With transition-state theory on ωB97M(2)//PBE0-D3(BJ), we obtain for the gas-phase reaction SiH3Ph → SiH2 + C6H6 (remark: not checked against measurements) a log10 k∞ (s⁻¹) at 200 °C of -18.4, a log10 k∞ (s⁻¹) at 300 °C of -12.9 and a log10 k∞ (s⁻¹) at 400 °C of -8.9.

With transition-state theory on ωB97M(2)//PBE0-D3(BJ), we obtain for the gas-phase reaction Hf(NEtMe)(OMe)3 → HfH(OMe)3 + MeN=CHMe (remark: not checked against measurements; the saddle lies below the separated products) a log10 k∞ (s⁻¹) at 300 °C of -2.6 and a log10 k∞ (s⁻¹) at 400 °C of -0.3.